First-principles data

With r2SCAN, we obtain for hexagonal Eu3Ni13B2 (P6/mmm) a calculated density of 8.86 g/cm³, an energy above the convex hull of competing phases of 3 meV per atom, a cohesive energy Ec of 4.65 eV atom⁻¹ and an electronic DOS g(EF) of 1.09 per eV per atom.

Calculations on cubic PtAs2 (Pa-3) with r2SCAN yield a calculated density of 10.56 g/cm³, an energy above the convex hull of competing phases of -328 meV per atom and a cohesive energy Ec of 4.40 eV atom⁻¹. When it is measured, the density is 10.58 g/cm³ (sperrylite, natural crystal).